* tetragonal (P42/nmc) ZrO2 with Ce on 3.12% of the cation sites, stress-free, one quasi-random Zr31CeO64 cell: r2SCAN+rVV10 mean Born effective charge of Ce 5.39 e, mean Born effective charge of Zr 5.47 e, mean Born effective charge of O -2.73 e
* monoclinic HfO2, space group P21/c, with Ce substituted on 12.5% of the cation sublattice, clamped to the polar phase's (001) plane at 0% biaxial strain, in its own lowest orientation, one quasi-random Hf28Ce4O64 cell: r2SCAN+rVV10 mean Born effective charge of Ce 5.50 e, mean Born effective charge of Hf 5.20 e, mean Born effective charge of O -2.62 e
* Ce-doped tetragonal Hf0.5Zr0.5O2 (P42/nmc) with 18.8% of the cation sites substituted, stress-free, one quasi-random Hf13Zr13Ce6O64 cell: r2SCAN+rVV10 (remark: the tetragonal cell is distorted, and is tetragonal only on average) mean Born effective charge of Ce 5.40 e, mean Born effective charge of Hf 5.36 e, mean Born effective charge of Zr 5.48 e, mean Born effective charge of O -2.71 e
* Ce-doped tetragonal Hf0.5Zr0.5O2 (P42/nmc) with 3.12% of the cation sites substituted, stress-free, one quasi-random Zr16Hf15CeO64 cell: r2SCAN+rVV10 mean Born effective charge of Ce 5.35 e, mean Born effective charge of Hf 5.34 e, mean Born effective charge of Zr 5.42 e, mean Born effective charge of O -2.69 e
* Ce-doped tetragonal Hf0.5Zr0.5O2 (P42/nmc) with 6.25% of the cation sites substituted, clamped to the polar phase's (111) plane at +3% biaxial strain, in its own lowest orientation, one quasi-random Hf15Zr15Ce2O64 cell: r2SCAN+rVV10 (remark: the tetragonal cell is distorted, and is tetragonal only on average) mean Born effective charge of Ce 5.42 e, mean Born effective charge of Hf 5.25 e, mean Born effective charge of Zr 5.33 e, mean Born effective charge of O -2.65 e
* monoclinic HfO2, space group P21/c, with Ce substituted on 6.25% of the cation sublattice, clamped to the polar phase's (111) plane at -1% biaxial strain, in its own lowest orientation, one quasi-random Hf30Ce2O64 cell: r2SCAN+rVV10 (remark: the monoclinic phase is strongly distorted) mean Born effective charge of Ce 5.38 e, mean Born effective charge of Hf 5.22 e, mean Born effective charge of O -2.61 e
* Ce-doped tetragonal ZrO2 (P42/nmc) with 6.25% of the cation sites substituted, clamped to the polar phase's (001) plane at +1% biaxial strain, in its own lowest orientation, one quasi-random Zr30Ce2O64 cell: r2SCAN+rVV10 mean Born effective charge of Ce 5.43 e, mean Born effective charge of Zr 5.44 e, mean Born effective charge of O -2.72 e
* monoclinic HfO2, space group P21/c, with Ce substituted on 12.5% of the cation sublattice, stress-free, one quasi-random Hf28Ce4O64 cell: r2SCAN+rVV10 mean Born effective charge of Ce 5.47 e, mean Born effective charge of Hf 5.20 e, mean Born effective charge of O -2.62 e
* Ce-doped tetragonal Hf0.5Zr0.5O2 (P42/nmc) with 9.38% of the cation sites substituted, stress-free, one quasi-random Zr15Hf14Ce3O64 cell: r2SCAN+rVV10 mean Born effective charge of Ce 5.40 e, mean Born effective charge of Hf 5.36 e, mean Born effective charge of Zr 5.46 e, mean Born effective charge of O -2.70 e